Simulation summary

compound  system  method  remark  result
reaction Rh(acac)(CO)2* → Rh(CO)2* + acac* on Rh(111) precovered with 10.2 H per nm²  1.57 nm² cell, acac: acetylacetonate  optB88-vdW//rev-vdW-DF2  the same calculation in rev-vdW-DF2 missed its lab check on clean surfaces' barriers; the barrier may be too high, as the path starts above the reactants' lowest state  activation barrier from the adsorbed reactant 1.44 eV; energy of the transition state relative to the gas-phase reactant -1.52 eV; energy of the transition state less that on the clean surface, both relative to the gas 0.77 eV
Ru(10-11) surface reaction Cp → cyclo[CCHCHCHCH] + H (all species adsorbed)  -  rev-vdW-DF2  this method missed its lab check  activation barrier from the adsorbed reactant 0.65 eV
formation of H* and O* from OH* on the Ru/Si-terminated (110) slab of RuSi in its CsCl-type phase  -  optB88-vdW//rev-vdW-DF2  the same calculation in rev-vdW-DF2 missed its lab check  activation barrier from the adsorbed reactant 1.34 eV
SiH3Cl* dissociation into SiH3* and Cl* on the Si-terminated C49-TiSi2(021) surface (a < c < b)  -  optB88-vdW//rev-vdW-DF2  the same calculation in rev-vdW-DF2 missed its lab check; further bonds break past the saddle  activation barrier from the adsorbed reactant 0.14 eV; energy of the transition state relative to the gas-phase reactant -0.25 eV